Simulation summary

1. anti-Th3P4-type La$_{4}$Bi$_{3}$, Mg$_{Bi}$ defect, 8.33% Mg: r2SCAN meta-GGA density of states within about 0.4 eV of the Fermi energy 0.987 states/eV per atom
2. WMoS$_{4}$, In$_{Mo}$ defect in a sheet, under +1% of biaxial strain in its plane, 25% In: DFT (PBEsol) WF 5.49 eV